Calculated properties

crystal	case	method	remark	ΔE_seg (bulk Ir substitutional reference, negative = exothermic segregation) [eV]
Ge at the Σ5 (001) twist GB in fcc Ir	solute on the Ir site 1.2 Å away from the interface plane, boundary area of 0.74 nm² per solute atom	r2SCAN meta-GGA	this method missed its lab check	-0.84